Calculations on a (100) slab of RbAu₂PSe₄ (space group I222) (12.8 Å film) with HISS yield a calculated Eg^dir of 2.862 eV.

Calculations on a (010) slab of Zr₂N₂O (space group C2/m) (4.3 Å film) with HSE06 yield a calculated Eg^dir of 3.539 eV.

With PBEsol, we obtain for a (110) slab of CoAsO₄ (space group Imma) (10.0 Å film) a calculated Eg^dir of 0.712 eV.

With HSE06, we obtain for a (010) slab of InGaNAs (space group Cm) (9.2 Å film) a calculated Eg^dir of 0.323 eV.

Calculations on a (001) slab of TlPO₃ (space group P2₁/c) (6.0 Å film) with r²SCAN+rVV10 yield a calculated Eg^dir of 4.486 eV.

Calculations on a (010) slab of ScBiSe₃ (space group P2₁/m) (7.9 Å film) with r²SCAN yield a calculated Eg^dir of 1.661 eV.

With HISS, we obtain for a (112̄0) slab of TlCdSbBr₆ (space group P312) (7.1 Å film) a calculated Eg^dir of 4.432 eV.

With HSE06, we obtain for the (11-20) surface of Rb5AgAs2 (space group R-3m) (8.9 Å film) a calculated Eg^dir of 0.252 eV.

With GW (G0W0 from PBEsol), we obtain for the (010) surface of MgSnPAs (space group Cc) (8.5 Å film) a calculated Eg^dir of 2.242 eV.

Calculations on the (11-20) surface of GeSi5C2 (space group P3m1) (6.7 Å film) with HSEsol yield a calculated Eg^dir of 1.024 eV.

Calculations on BiSbTe₃ (space group Pmn2₁) with HISS yield a calculated Eg^dir of 1.156 eV and a directional harmonic mean hole mass ⟨1/mh*⟩⁻¹ of 0.425 m0. In the lab, BiSbTe3 (R-3m) shows a hole mass of 0.14 m_e (single crystal, cyclotron mass, field normal to sample surface, p-type metallic sample, Shubnikov-de Haas oscillations).

With HSE03, we obtain for Ag₂AlBSe₄ (space group I4̄) a calculated Eg^dir of 2.259 eV.